DFT results

According to r²SCAN + transition-state theory with a kT/h prefactor, Si dangling bond back-bonded to two N and one O near the Si4O5N2/Si(001) interface (1.9 Å into the amorphous Si4O5N2 from interface 1, total charge 0, reaction: Si-H + H2O → Si-OH + H2) (remark: one path at one site in one model; not checked against measurements) has a log10(k_f/s⁻¹) with zero-point energy correction at 125 °C of -8.4, a log10(k_f/s⁻¹) with zero-point energy correction at 400 °C of 0.5, a decadic logarithm of the ZPVE-corrected rate constant of the reverse reaction in s⁻¹ at 125 °C of -19.0 and a decadic logarithm of the ZPVE-corrected rate constant of the reverse reaction in s⁻¹ at 400 °C of -5.8.